Computed values

MnVP₂O₈F₂ [P1̄], neutral native O interstitial, 28-atom simulation cell
functional: r2SCAN meta-GGA
net spin moment of the cell: 8 μB
largest spin moment on one atom: 3.433 μB

InSb₃STe₅ [Cm]
functional: r2SCAN+D3(BJ)
mean spacing of the layers: 10.12 Å

Ti₅MnIr₆ [Immm], neutral vacant Ir site (13-fold site), 24-atom simulation cell
functional: PBEsol+DMFT
largest lasting moment of a d shell in the paramagnet: 1.875 μB
largest instantaneous moment of a d shell: 2.650 μB

Ag₄In₄Se₅S₃ [P1]
functional: HSE12s
remark: doubtful: it includes the strain energy of another functional's geometry
energy of mixing from AgInS2 and AgInSe2 in the Pna21 structure: 2.546 meV/atom

theta-Al₂Cu
functional: DFT (PBEsol)
density of states within about 0.4 eV of the Fermi level: 0.341 states/eV per atom

TaMo₂S₆, neutral vacant S site (next to 2 Mo and 1 Ta) in a sheet, 27 atoms per supercell, pure elements as reference
functional: r2SCAN meta-GGA
formation energy: 2.92 eV

Au₃Ag [Pmm2], neutral antisite Au on the Ag sublattice, Ag-rich limit, 32-atom supercell
functional: MACE-MPA-0 (machine-learned potential)
formation energy: 0.16 eV

Pd7Sn [Fm-3m], Sb substituting for Sn, 1 in 4
functional: r2SCAN meta-GGA
substitution energy: 0.22 eV

Sr₄O₃F₂ [C2/m], (010) surface plane, t_film = 7.2 Å
functional: HSE06 hybrid DFT
electron affinity: 1.22 eV

Y₄BS₃ [Cmmm]
functional: r2SCAN meta-GGA
bulk modulus: 91 GPa

HfTiV2O8 [Cmmm], (010) surface, 9.9 Å film
functional: r2SCAN+rVV10
magnetic moment: 0.17 μB per atom

UCu₂Ge₂ [I4/mmm], (100) surface plane, t_film = 6.0 Å
functional: r2SCAN meta-GGA
density of states within about 0.2 eV of the Fermi level: 0.559 states/eV per atom
spin polarisation near the Fermi level: 34.09 %
largest spin moment on one atom: 2.831 μB

W4Pt5Cu [P4/mmm], (101) surface, 10.8 Å film
functional: HISS
remark: doubtful: it includes the strain energy of another functional's geometry
surface energy: 2.85 J/m²

MgFeRhPt [F4̄3m]
functional: HSE06 hybrid DFT
magnetic moment: 1.25 μB per atom

HfTiNi₂GaBi [Fdd2]
functional: r2SCAN meta-GGA
volume: 17.5 Å³ per atom

MgCd3Zn2O6 [Pm], neutral Cd vacancy (site 3 of 3), 24-atom cell, from the pure elements
functional: SCAN+rVV10
remark: doubtful: it includes the strain energy of another functional's geometry
formation energy: 5.24 eV

Sr2Pd2Bi3 [C2/m], (100) surface, 10.6 Å film
functional: HSE06 hybrid DFT
remark: doubtful: it includes the strain energy of another functional's geometry
surface energy: 0.36 J/m²

Li3Ag8 [C2/m]
functional: DFT (PBEsol)
volume: 16.0 Å³ per atom

FeGa₅ [I4/mcm], Co-on-Fe substitution, 1 in every 8 substituted
functional: r2SCAN meta-GGA
density of states within about 0.4 eV of the Fermi level: 0.409 states/eV per atom
spin polarisation near the Fermi level: -36.68 %
largest spin moment on one atom: 1.824 μB

Cd₃Hg₄Te₇ [Cm], Ag-on-Hg substitution (site 2 of 4), 1 in every 8 substituted
functional: PET-OMAD-S+D3(BJ) (machine-learned potential)
substitution energy: 0.57 eV

TaMoN [P4/nmm], Co-on-Ta substitution, 1 in every 8 substituted
functional: r2SCAN meta-GGA
density of states within about 0.4 eV of the Fermi level: 0.320 states/eV per atom
spin polarisation near the Fermi level: -7.36 %
net spin moment of the cell: 3.106 μB
largest spin moment on one atom: 2.237 μB

Ti3Sb [Pm-3m], (111) surface, 4.7 Å film
functional: DFT (PBEsol)
work function: 4.18 eV

Al₂CO [I4̄2d], (110) surface plane, t_film = 6.2 Å
functional: DFT-LDA
theoretical band gap: 1.32 eV

VMoC [P3m1]
functional: r2SCAN+SOC
remark: doubtful: it includes the strain energy of another functional's geometry
formation energy: -0.39 eV per atom